Crystal, Space group, experiment, Functional, Remark, Result
Sn2OF2, "P2_1/m, No. 11", -, r2SCAN+rVV10, -, distance between the nearest tin and fluorine atoms 2.03 Å; distance between the nearest tin and oxygen atoms 2.12 Å
rock-salt silver chloride, "Fm-3m, No. 225", "bulk modulus = 43.41 GPa (rock salt, 295 K, adiabatic, from single-crystal elastic constants, ultrasonic pulse)", r2SCAN, -, dE_g/dP -0.5 meV/GPa; theoretical band-gap deformation potential dE_g/d ln V 0.02 eV; theoretical aV (lowest direct gap) -3.46 eV; modulus of hydrostatic compression 50.5 GPa
ordered Mg0.5Zn0.5Te, "Pmn2_1, No. 31", -, r2SCAN+rVV10, -, hole effective mass along the a axis 0.42 m_e; c-axis hole effective mass 0.73 m_e; effective mass of holes in the b direction 1.5 m_e
Cs2Cu2Sb2Se5, "P-1, No. 2", -, r2SCAN + spin-orbit coupling, -, r2SCAN band gap with spin-orbit coupling 0.95 eV
CoAs2, Pnnm, -, r2SCAN, -, incompressibility 140 GPa
Zr4AuZn, P4/mmm, -, r2SCAN, "metallic, and in good metals electrons carry most of the heat", Pugh's ductility index (B/G) 2.50; longitudinal sound velocity vL 4.56 km s⁻¹; transverse speed of sound 2.33 km s⁻¹; Debye-averaged speed of sound 2.61 km s⁻¹; Debye temperature 283 K; minimum lattice contribution to the thermal conductivity 0.68 W/(m·K)
Pd5Cu7, "C2/m, No. 12", -, r2SCAN, -, average QTAIM atomic volume of Pd 15.4 Å3; average QTAIM atomic volume of Cu 11.3 Å3
NaCl-type gadolinium monosulfide, -, -, r2SCAN, -, average QTAIM atomic volume of Gd 17.5 Å3; average QTAIM atomic volume of S 26.1 Å3
dittmarite-type KMnPO4·H2O, -, -, r2SCAN+U, -, number of electrons in occupied 3p states per P atom 1.1; centroid of the occupied P 3p PDOS (E_VBM = 0) -5.74 eV; number of electrons in occupied 2p states per O atom 5.1; centroid of the occupied O 2p PDOS (E_VBM = 0) -3.91 eV
MgVO2, Fd-3m, -, r2SCAN+U shifted to the HSE06 gap, -, refractive index n (λ → ∞) 1.99; high-frequency relative permittivity 3.98; refractive index n (λ = 589 nm) 2.04; reciprocal dispersive power 27; lowest photon energy with direct absorption coefficient α_dir ≥ 1 μm⁻¹ 3.92 eV; theoretical E_onset − Eg 0.89 eV
TlNiAlF6, "P312, No. 149", -, r2SCAN+U, -, mean combined spin moment of each Ni atom and the polarization it induces 2 Bohr magnetons
C11H12O6, "P-1, No. 2", -, r2SCAN+rVV10, -, E_f -0.45 eV atom⁻¹
Ti2O(PO4)2·2H2O, P-1, -, r2SCAN shifted to the HSE06 gap, -, "lowest photon energy with direct absorption coefficient α_dir ≥ 1 μm⁻¹ 4.71 eV; theoretical E_onset − Eg 0.20 eV; lowest photon energy with direct absorption coefficient α_dir ≥ 10 μm⁻¹ 4.90 eV; direct-transition absorption coefficient α(589 nm) 0.00 per μm; ideal solar cell efficiency η (thickness L = 0.5 μm, direct absorption) 0.0 %"
Ni12IrZn3, "P4/mmm, No. 123", -, r2SCAN, -, average QTAIM atomic volume of Ni 10.9 Å3; average QTAIM atomic volume of Ir 15.8 Å3; average QTAIM atomic volume of Zn 10.5 Å3
Mg2PdPt3Si4, "P-4m2, No. 115", -, r2SCAN, -, ε2^inter(3 eV) 7.6; ε2^inter(5 eV) 7.9
Ca2Rh4IrB4, Fmmm, -, r2SCAN, -, width of the photon-energy range with hyperbolic dispersion 0.00 eV; average interband ε₂ between 800 and 2500 nm 21